Calculated properties

We ran r2SCAN+rVV10 on a surface Co atom (bonded to 9 Co, and to O of the adsorbate; 0.1 Å above the adsorbate-free surface's top heavy atom; one of 3 alike) beside reacted N2O (split into N2 (on Co) and O (on Co)) on pristine Co(0001) (coverage 1.19 per nm²) (remark: other products may be lower) and found that its shortest Co–Co bond is 2.41 angstrom, its d_max(Co–Co) is 2.57 angstrom and its Co–O bond length to the adsorbate is 1.85 angstrom.